Computed values

DFT (r2SCAN) run on Al1 Rh1 Y1 in P-62m finished: Bader partial charge averaged over Y sites = 1.63 e, Bader partial charge averaged over Rh sites = -2.64 e, Bader partial charge averaged over Al sites = 1.01 e
r2SCAN+rVV10 run on Pd1 Te2 in C2/m finished: nearest-neighbour Pd–Te distance = 2.69 Å
DFT (r2SCAN) run on Ir1 Mn1 Zn4 in Cmcm finished: ρλ figure of merit along the worst transport axis = 60.6 ×10⁻¹⁶ Ω m²
DFT (r2SCAN) run on Ag1 Cs1 F6 K1 in C2 finished: Ag local moment = 0.38 μB
r2SCAN+rVV10 run on C13H16N2O6S in P1 finished: conduction-band effective mass along a = 3.9 m_e, effective electron mass at 18° to the ab-plane normal = 44 m_e
DFT (r2SCAN) run on La1 Ni3 Pt2 in P6/mmm finished: magnetization M = 0.32 μ_B/atom
DFT (r2SCAN) run on O12 Rb2 Ru1 Ta3 in R-3m finished: E_form = -2.38 eV per atom
r2SCAN+rVV10 run on Br1 Ca1 Eu1 P1 in R3m finished: total solar absorptance of an opaque surface = 79 %, VLT (10 nm film) = 72 %, width of the energy range where the principal components of Re ε differ in sign = 0.00 eV, ⟨ε2^inter⟩ (800–2500 nm) = 3.3
DFT (r2SCAN) run on Cr2 Ga1 Mn1 in Imm2 finished: ρλ figure of merit along the worst transport axis = 63.1 ×10⁻¹⁶ Ω m²
r2SCAN+rVV10 run on La3Bi2Se in Immm finished: mean atomic volume = 33.6 A^3/atom
hybrid DFT (HSE06) run on ZrTi3Se6 in R-3 finished: computed Eg = 0.32 eV
DFT (r2SCAN) run on K3 O2 S2 V1 in P2₁/c finished: E(VB) − E(VB−1) = 0.00 eV
r2SCAN+rVV10 run on Cs3Rb2AuBi2 in R-3m finished: me* in the ab plane = 0.21 m_e, me*[001] = 0.16 m_e
r2SCAN+rVV10 run on C12H12Br2CuN2 in C2/c finished: mean atomic volume = 10.4 A^3/atom
DFT (r2SCAN) run on O24 Pd5 Sr15 in C2 finished: Bader partial charge averaged over Sr sites = 1.58 e, Bader partial charge averaged over Pd sites = 1.23 e, Bader partial charge averaged over O sites = -1.24 e
r2SCAN+rVV10 run on Ac1 I1 Zn1 in P-3m1 finished: DOS at EF with SOC = 0.18 per eV per atom
DFT (r2SCAN) run on Au1 Ga1 Zr1 in P-6m2 finished: avg. Bader vol. (Zr) = 14.7 Å³, avg. Bader vol. (Au) = 24.2 Å³, avg. Bader vol. (Ga) = 16.6 Å³
DFT (r2SCAN) run on Al9 Cu11 in C2/m finished: N_3d(EF) of Cu in states/(eV·Cu atom) = 0.072, N_3p(EF) of Al in states/(eV·Al atom) = 0.27
r2SCAN+U+rVV10 run on Cl4 Co1 Cs1 Tl1 in P2₁/m finished: absolute value of the spin moment μS at the Co site (SOC included) = 2.56 μB
DFT (r2SCAN) run on Co3 Pt2 Rh2 in C2/m finished: Co 3d orbital occupancy per atom = 7.6, Co 3d-band center vs. EF (occupied states) = -2.79 eV, Rh 4d orbital occupancy per atom = 8.3, Rh 4d-band center vs. EF (occupied states) = -2.85 eV, Pt 5d orbital occupancy per atom = 9.0, Pt 5d-band center vs. EF (occupied states) = -3.81 eV
DFT (r2SCAN) run on Co4 Ga3 Sc2 in Cmce finished: E_form = -0.33 eV per atom
DFT (r2SCAN) run on Cu2 Mn1 Zn6 in C2/m finished: largest on-site spin moment (sphere-integrated) = 3.70 μB
r2SCAN+rVV10 run on As1 Ba4 N1 in P2/m finished: mean atomic volume = 43.2 A^3/atom
r2SCAN+U run on CoAl4B2O10 in P21/c finished: Bader partial charge averaged over Co sites = 1.38 e, Bader partial charge averaged over Al sites = 2.59 e, Bader partial charge averaged over B sites = 2.42 e, Bader partial charge averaged over O sites = -1.66 e